With PBE+D4, we obtain for Ba2H3NO6 (P-62m) (+2% uniaxial strain along [0001], other dimensions held) a calculated E_g of 2.7 eV.
Calculations on ordered Sn0.25Si0.75 (Imm2, No. 44) with revPBE yield a calculated E_g of 0.2 eV.
With GLLB-SC, we obtain for PbCdTe2 (Pmn21) a calculated E_g of 1.2 eV.
Calculations on MgGe2TeO6 (Fm-3m, No. 225) with hybrid DFT (HSE06) yield a calculated E_g of 3.4 eV.
With hybrid DFT (HSE06), we obtain for YTaBr7Cl (P1, No. 1) a calculated E_g of 2.4 eV.
With HSE06@PBE, we obtain for YGa2N3 (Cm, No. 8) (at 2.5 GPa) a calculated E_g of 2.4 eV.
Calculations on GeSi3O8 (P2/m) (-1% biaxial strain in the (001) plane) with GW (G₀W₀@PBE) yield a calculated E_g of 6.3 eV.
With HSE06@PBE, we obtain for CdSnO2 (P4/nmm, No. 129) (at 1.5 GPa) a calculated E_g of 1.3 eV.